Calculated properties

We ran r²SCAN+U on Ni4CoO8 (space group C2/m) and found that its site moments (Co) is -0.05 μB.
When MnRhAl2 (space group P4/mmm) is calculated with r²SCAN, the site moments (Mn) is 2.89 μB, the site moments (Rh) is -0.12 μB and the site moments (Al) is -0.06 μB.
When Hf4Fe7Si6 (space group Im-3m) is calculated with r²SCAN, the site moments (Hf) is -0.11 μB and the site moments (Si) is -0.03 μB.
We ran r²SCAN on BaSr2Ca9 (space group P4/mmm) and found that its site moments (Ba) is 0.07 μB and its site moments (Sr) is 0.07 μB.
We ran r²SCAN on Ta3NbFe8 (space group R3m) and found that its site moments (Nb) is -0.10 μB.
We ran r²SCAN on Sr5Cu2Zn (space group I4/mcm) and found that its site moments (Zn) is 0.19 μB.
When Ni2Pd9Pt (space group P4/mmm) is calculated with r²SCAN, the site moments (Ni) is 1.21 μB and the site moments (Pt) is 0.30 μB.
We ran r²SCAN on Ni8Ir (space group I4/mmm) and found that its site moments (Ir) is 0.90 μB.
When La6CoBi2 (space group Amm2) is calculated with r²SCAN+rVV10, the site moments (Co) is 1.15 μB.
We ran r²SCAN+U on Na2NiGaO4 (space group P2/m) and found that its site moments (Ni) is 1.02 μB.
We ran r²SCAN on Sc2Co5SnB2 (space group P4/mbm) and found that its site moments (Sc) is -0.13 μB and its site moments (B) is -0.03 μB.
We ran r²SCAN+rVV10 on Mn3TeS8 (space group R-3m) and found that its site moments (Mn) is 3.12 μB.
We ran r²SCAN on FeNi2Ir (space group Pmmn) and found that its site moments (Fe) is 3.17 μB, its site moments (Ni) is 0.85 μB and its site moments (Ir) is 0.78 μB.
We ran r²SCAN on europium stannate (Eu2Sn2O7) (space group Fd-3m) and found that its site moments (Eu) is 5.97 μB.
When V3FeRu (space group C2/m) is calculated with r²SCAN, the site moments (Fe) is 2.54 μB and the site moments (Ru) is 0.24 μB.
We ran r²SCAN+U+rVV10 on MnF6 (space group P-1) and found that its site moments (Mn) is 1.80 μB.